Simulation summary

When the (10-10) surface of GaSe (P63/mmc) (13.3 Å film) is calculated with GGA-PBE, the surface energy σ is 0.29 J/m².